First-principles data

| Formula | Symmetry | System | Method | Remark | Result |
|---|---|---|---|---|---|
| monoclinic zirconium(IV) oxide | P21/c, No. 14 | Cl-Ga pair (ClO–GaZr), ground-state configuration in each charge state | DD-r2SCAN | not checked against measurements | lowest principal value of the defect elastic dipole, q = -2, Fermi energy at the valence-band maximum (expansion positive) 7.2 eV; intermediate principal component of the defect elastic dipole in charge state -2, Fermi energy at the valence-band maximum, positive for a defect that expands the host 12.9 eV; largest eigenvalue of the defect force-dipole tensor at charge -2, with the Fermi level at the valence band edge (positive when the defect expands the lattice) 14.3 eV |
| reaction Ru(PhEt)* + O* → Ru(cyclo[C(CH2CH2)CHCHCHCHCH])* + OH* on Ru(10-15) | - | PhEt: ethylbenzene | harmonic transition-state theory on optB88-vdW//rev-vdW-DF2 | the same calculation in rev-vdW-DF2 missed its lab check on barriers; an adsorbate's ring lies on the surface, and has nearly left its metal | log10 of the forward rate constant in s⁻¹ at 200 °C, per site at unit coverages -6.3; log10 of the forward rate constant in s⁻¹ at 300 °C, per site at unit coverages -3.1; log10 of the forward rate constant in s⁻¹ at 400 °C, per site at unit coverages -0.8 |
| germanium dangling bond with two Ge neighbors and one O neighbor, near the interface between Ge(001) and HfO2 | - | 0.4 Å into the Ge from interface 2, the lower (001) face of Ge against HfO2, total charge 0, reaction: Ge• + H2O → Ge-OH + H | r2SCAN | one path at one site in one model; the start was held apart, and is no minimum; the released atom ends up bonded, not free; may include a change elsewhere in the stack; the path dips below its start; not checked against measurements | formation energy of the initial state from the neutral dangling bond and gas-phase H2O -0.06 eV |
| single Au atom adsorbed at a close-packed step of Ta(110) | - | - | RPBE | the same calculation in r2SCAN+rVV10 missed its lab check on barriers | upper-terrace diffusion barrier (hopping) 0.349 eV; diffusion barrier for hopping along the lower step edge 0.348 eV; activation energy for hopping down over the step edge, starting at the upper edge 0.279 eV; excess energy of the hop-down transition state over the terrace-hop transition state 0.094 eV; downhill exchange barrier at the step, from the upper edge 0.994 eV; Ehrlich–Schwöbel barrier via atomic exchange (saddle-point energy at the step minus that on the terrace) 0.810 eV |